[DFT (r2SCAN)] Ni2GeO4 (Fd-3m, No. 227), -1% biaxial strain parallel to (001): computed band gap = 2.21 eV
[optB88-vdW] NbVFe (Imma, No. 74), lattice parameters set to NbMnFe values: density of states within about 0.2 eV of the Fermi level = 1.278 states/eV per atom
[hybrid DFT (HSE06)] SrCo2Ge2 (Fmmm, No. 69): density of states within about 0.4 eV of the Fermi level = 0.224 states/eV per atom, highest zone-centre vibration of the computed cell = 307.0 cm⁻¹
[DFT (LDA)] Pb2CGe (P3m1, No. 156): formation energy = 1.02 eV per atom
[r2SCAN+D3(BJ)-ATM+SOC] Ca4BiTe2Br (I4/mmm, No. 139): computed band gap = 1.06 eV
[DFT-PBEsol] Na2ScO6Br (R-3, No. 148) (remark: without LO-TO splitting): highest zone-center phonon = 731 cm⁻¹
[hybrid DFT (HSE06)] CsVF3 (Pm-3m): volume = 15.8 Å³ per atom
[evGW@r2SCAN] GePtS2Se2 (Imm2, No. 44), lattice parameters set to SnPtS2Se2 values: computed smallest direct gap = 1.258 eV
[MACE-MPA-0 (machine-learned potential)] Ca3BeN2O (P4/mmm, No. 123) (remark: without LO-TO splitting): highest zone-center phonon = 1226 cm⁻¹
[DFT-PBEsol] Sr3As2O8 (R-3m, No. 166): volume = 13.8 Å³ per atom
[DFT-PBEsol] VCo3Al2 (P4/mmm, No. 123), uniaxial [001] strain of -2.4%: lattice constant a = 2.849 Å, lattice constant c = 8.414 Å, density = 6.848 g/cm³, mean distance to the nearest neighbour = 2.437 Å, shortest distance from Co to its first shell of neighbours = 2.429 Å, longest distance from Co to its first shell of neighbours = 2.850 Å
[hybrid DFT (HSE06)] Pt2Cu3 (R-3m): density of states within about 0.2 eV of the Fermi level = 0.277 states/eV per atom